[HSE06 on r2SCAN+rVV10 geometries] freestanding ZrO2 membrane with (011) faces and 8 cation layers, derived from the polar oIII polymorph (Pca2_1), polar along c, unpassivated, lateral cell optimized, areas and face polarities as cut (remark: not checked against measurements): total energy of the corresponding bulk phase relative to the bulk m-phase (P21/c) = 62.7 meV per cation
[r2SCAN on r2SCAN+rVV10 geometries] freestanding HfO2 membrane with (010) faces and 2 cation layers, derived from the polar oIII polymorph (Pca2_1), bare slab, in-plane cell relaxed, areas taken before relaxation, polar axis [001] (remark: not checked against measurements): total energy of the corresponding bulk phase relative to the bulk m-phase (P21/c) = 61.7 meV per cation